DFT results

a-SiO2 (4.1 OH/nm²), reaction O-[C5H13O2Si]* + Ru(EtCp)2 → O-Ru(EtCp)* + [C5H13O2Si]EtCp (Ru(EtCp)2 = bis(ethylcyclopentadienyl)ruthenium) at a full inhibitor layer of trimethoxy(propyl)silane (bound by Si(nPr)(OMe)3 + H* → SiC5H13O2* + CH4O; 2.8 per nm²), less one molecule per cell,, 1.45 nm² cell by rev-vdW-DF2//r²SCAN+rVV10 (remark: not checked against measurements; from a constrained structure, not a true saddle; one patch of a glass that a learned potential made; the slab has a lower form) → transition-state energy (relative to the separated reactants) 4.36 eV, activation barrier (from the adsorbed state) 5.11 eV
bare W(110), reaction [C6H13S]* + HfCl4 → Cl* + [C6H13S]HfCl3 at a full inhibitor layer of hexanethiol (bound by HexSH → C6H13S* + ½ H2; 6.1 per nm²), 1.48 nm² cell by optB88-vdW//r²SCAN+rVV10 (remark: not checked against measurements; a higher saddle may lie on the way; an unconfirmed saddle) → transition-state energy (relative to the separated reactants) 2.37 eV, activation barrier (from the adsorbed state) 2.70 eV